Computed values

Ag$_{2}$GeNiSe$_{4}$ (I-4), (001)-layered antiferromagnetic order by r²SCAN => net moment 0.0 μB per atom
Mn5ZnGa4 (P4/mmm), +1.6% biaxial strain in the (001) plane by r²SCAN => net moment 1.4 μB per atom